With r²SCAN (on a learned potential's structures, which DFT didn't relax again where its forces were small, with any size correction from that potential's own relaxations), we obtain for BaZrGe3O9 (P-6c2) (ion: Cu, by: interstitial, directions: 1) a migration barrier for interstitial Cu of 1.09 eV.